Q: What does WC give for monoclinic Pt4 S1 Se1 Te6 (Pm, No. 6)?
A: The average DOS within approximately ±0.4 eV of the Fermi level is 0.390 states/eV per atom.

Task: estimate the PBE result for TaNb5C2N4 (C2/m) (-0.8% biaxial strain in the (010) plane).
Answer: average DOS within approximately ±0.4 eV of the Fermi level 0.368 states/eV per atom, ΔE vs. the undeformed cell 2.611 meV/atom and average in-plane stress (σ_xx + σ_yy)/2 (tensile > 0) -4.597 GPa

Task: estimate the LDA result for Co2Si-type Ni2Ge (-2.25% (001) biaxial strain, out-of-plane dimension fixed).
Answer: average DOS within approximately ±0.4 eV of the Fermi level 0.471 states/eV per atom

Q: What does PBEsol give for MnFeCr4S8 (F-43m) (remark: not the ground state; doubtful: the average over energy may be far from the value at the Fermi level itself, and can even change the other way)?
A: The average DOS within approximately ±0.4 eV of the Fermi level is 0.513 states/eV per atom and the degree of spin polarisation around E_F is -21.38 %.

Task: estimate the LDA result for monoclinic Hf1 Ta2 Te8 Zr1 (P2/m, No. 10) (under uniaxial strain of -1.2% in the [010] direction).
Answer: average DOS within approximately ±0.4 eV of the Fermi level 0.475 states/eV per atom

Task: estimate the optB88-vdW result for hexagonal Nb1 S8 W3 (P-6m2, No. 187) (remark: doubtful).
Answer: average DOS within approximately ±0.4 eV of the Fermi level 0.189 states/eV per atom

Task: estimate the LDA result for monoclinic S4 Se4 Sn2 W1 Zr1 (C2/m, No. 12) (remark: doubtful: the average over energy may be far from the value at the Fermi level itself, and can even change the other way).
Answer: average DOS within approximately ±0.4 eV of the Fermi level 0.428 states/eV per atom

Task: estimate the PBE result for Nb3WSi8 (Immm).
Answer: average DOS within approximately ±0.4 eV of the Fermi level 0.284 states/eV per atom

Q: What does RPBE give for rhombohedral Fe2 Li1 Mn3 O8 (R3m, No. 160) (under an applied pressure of 3 GPa)?
A: The average DOS within approximately ±0.4 eV of the Fermi level is 0.487 states/eV per atom, the degree of spin polarisation around E_F is -96.81 % and the max. atomic spin moment m_s is 3.357 μB.

Task: estimate the SCAN result for orthorhombic Hf1 Nb1 O8 Zr2 (Pmm2, No. 25) (remark: doubtful).
Answer: average DOS within approximately ±0.4 eV of the Fermi level 0.252 states/eV per atom

Q: What does PBE give for monoclinic Al6 As1 N5 (Cm, No. 8)?
A: The average DOS within approximately ±0.4 eV of the Fermi level is 0.030 states/eV per atom.

Q: What does PBE+D3(BJ) give for tetragonal Fe3 Se1 Te2 (P4mm, No. 99)?
A: The average DOS within approximately ±0.4 eV of the Fermi level is 0.724 states/eV per atom, the degree of spin polarisation around E_F is 4.93 % and the max. atomic spin moment m_s is 2.052 μB.

Task: estimate the PBE result for tetragonal Al11 Ni2 Ta1 Ti2 (P4mm, No. 99) (+3% (100) biaxial strain, out-of-plane dimension fixed).
Answer: average DOS within approximately ±0.4 eV of the Fermi level 0.432 states/eV per atom, ΔE vs. the undeformed cell 20.43 meV/atom and average in-plane stress (σ_xx + σ_yy)/2 (tensile > 0) 6.884 GPa

Task: estimate the LDA result for trigonal As5 In4 N1 Sb1 Sc1 (P3m1, No. 156).
Answer: average DOS within approximately ±0.4 eV of the Fermi level 0.172 states/eV per atom

Q: What does rev-vdW-DF2 give for orthorhombic Ni3 Ru1 Si8 (Cmmm, No. 65)?
A: The average DOS within approximately ±0.4 eV of the Fermi level is 0.239 states/eV per atom.

Task: estimate the r2SCAN result for CuGa4 (Im-3m).
Answer: average DOS within approximately ±0.4 eV of the Fermi level 0.375 states/eV per atom

Task: estimate the r2SCAN result for PbMoO3 (Pm-3m) (on the lattice of PbBiO3).
Answer: average DOS within approximately ±0.4 eV of the Fermi level 0.621 states/eV per atom

Q: What does WC give for trigonal N8 Nb4 Ta3 Zr1 (P3m1, No. 156)?
A: The average DOS within approximately ±0.4 eV of the Fermi level is 0.233 states/eV per atom.

Task: estimate the PBE result for trigonal Al10 Mo1 W1 (P312, No. 149) (-1% equibiaxial strain in (10-10)).
Answer: average DOS within approximately ±0.4 eV of the Fermi level 0.192 states/eV per atom, ΔE vs. the undeformed cell 2.743 meV/atom and average in-plane stress (σ_xx + σ_yy)/2 (tensile > 0) -2.889 GPa

Task: estimate the PBEsol result for monoclinic Cu1 In1 O1 (C2/c, No. 15) (under an applied pressure of 8 GPa).
Answer: average DOS within approximately ±0.4 eV of the Fermi level 0.195 states/eV per atom

Task: estimate the PBE result for monoclinic Bi1 Ge1 Mg10 (C2, No. 5) (under an applied pressure of 3 GPa).
Answer: average DOS within approximately ±0.4 eV of the Fermi level 0.429 states/eV per atom

Task: estimate the PBE result for cubic C2 Nb1 Ti1 (Fd-3m, No. 227).
Answer: average DOS within approximately ±0.4 eV of the Fermi level 0.323 states/eV per atom

Task: estimate the vdW-DF-cx result for monoclinic Se5 Ta1 Te3 W3 (Pm, No. 6) (remark: doubtful: the average over energy may be far from the value at the Fermi level itself, and can even change the other way).
Answer: average DOS within approximately ±0.4 eV of the Fermi level 0.296 states/eV per atom

Task: estimate the PBE result for spinel FeCr2S4 (remark: not the ground state; doubtful).
Answer: average DOS within approximately ±0.4 eV of the Fermi level 0.647 states/eV per atom and degree of spin polarisation around E_F -39.65 %